Simulation summary

Task: estimate the optB86b-vdW result for a Pt<sub>Cu</sub> center (site 3 of 3) in NiCu<sub>2</sub>Zn<sub>3</sub> [P-3m1] (substitution level 1/12).
Answer: N(E) within ~0.4 eV of E<sub>F</sub> 0.356 states/eV per atom

Q: What does HSE06 give for a neutral Cd interstitial in MgCd5S6 [R3] (24-atom cell, from the pure elements) (remark: doubtful: it includes the strain energy of another functional's geometry)?
A: The defect formation energy is 2.76 eV.

Q: What does HSE06 give for the (110) Pd<sub>8</sub>Zn<sub>2</sub>Sb surface [C2/m] (7.7 Å thick film)?
A: The N(E) within ~0.2 eV of E<sub>F</sub> is 0.261 states/eV per atom.

Q: What does r2SCAN+D4 give for AgC<sub>4</sub>N<sub>3</sub> (silver tricyanomethanide) [Ima2] (remark: doubtful)?
A: The effective mass of electrons is 3.53 mₑ.

Task: estimate the TM result for the (10-10) ordered InP<sub>0.5</sub>Sb<sub>0.5</sub> surface [P-3m1] (3.4 Å thick film).
Answer: WF 4.49 eV

Task: estimate the PET-MAD-S 1.6 (machine-learned potential) result for Be<sub>2</sub>Cu<sub>4</sub>Sn<sub>2</sub>PS<sub>7</sub> [Cm] (two solute atoms far from each other).
Answer: pair interaction energy E<sub>int</sub> (negative values indicate attraction) 0.030 eV

Task: estimate the PET-OMat-S (machine-learned potential) result for the (001) Hf<sub>2</sub>TiN<sub>2</sub> surface [C2/m] (22.5 Å thick film).
Answer: surface energy γ 2.02 J/m^2

Q: What does PBEsol give for a La<sub>Ba</sub> center (4-fold site) in Ba<sub>4</sub>Mg<sub>3</sub> [I4/mmm] (substitution level 1/20)?
A: The energy of substitution is 0.45 eV.

Task: estimate the HSE06 result for the (110) Sc<sub>2</sub>IrAl surface [P4/mmm] (4.7 Å thick film) (remark: doubtful: it includes the strain energy of another functional's geometry).
Answer: surface energy γ 1.53 J/m^2

Q: What does r2SCAN give for the (101) facet of Rb<sub>2</sub>TeBr<sub>6</sub> (rubidium hexabromotellurate) [I4/m] (12.4 Å thick film)?
A: The calculated minimum direct energy gap is 2.449 eV.

Task: estimate the HSE06 result for Cd<sub>2</sub>Mg<sub>5</sub>ZnTe<sub>8</sub> [Amm2].
Answer: average distance between Mg and its 4 nearest neighbours 2.792 Å

Q: What does MACE-MPA-0 (machine-learned potential) give for PbRu<sub>2</sub>O<sub>6</sub> [P-31m]?
A: The bulk modulus is 68 GPa.